Simulation summary

[LDA on r2SCAN+rVV10 geometries] Pca2_1 Hf0.5Zr0.5O2(111) ferroelectric capacitor with Pt(111) electrodes under short-circuit boundary conditions, 6 cation planes thick, ordered alloy, fcc Pt strained to fit the film, abrupt single-domain model, polarization counted from cubic fluorite, with 1/2 O added and 1/2 H added for each outermost cation at its top interface (remark: not checked against measurements; an electrode reconstructed): ΔΦBn (mean of top and bottom interfaces, up minus down polarization) = 0.00 eV, areal energy difference ΔE/A (polarised up minus polarised down) = -0.21 J m-2
[TASK on r2SCAN+rVV10 geometries] short-circuited Ru(0001)/HfO2(111)/Ru(0001) capacitor with a polar Pca2_1 film, 6 cation planes thick, hcp Ru strained to fit the film, abrupt single-domain model, polarization counted from cubic fluorite, with 1 O added for each outermost cation at its top interface (remark: not checked against measurements): ΔΦBn (mean of top and bottom interfaces, up minus down polarization) = -0.08 eV